a free-standing (101) film of 6 cation layers cut from tetragonal (P42/nmc) HfO2 (indexed on a 3.6 × 3.6 × 5.2 Å cell, bare, doped with 2 Sm for Hf and 1 O vacancy per 45 Å² cell, dopants in the middle layers) was studied in r2SCAN+rVV10 (remark: not checked against measurements; the doped film is only metastable), where its mean effective coordination number (ECoN) of Sm equals 7.45, its mean Sm bond distance equals 2.357 Å, its mean QTAIM charge of Sm equals 2.15 e, its minimum Sm–Sm separation equals 3.53 Å, its shortest Sm–V_O distance equals 4.05 Å and its average bond vector change in regions remote from the dopants equals 0.15 Å.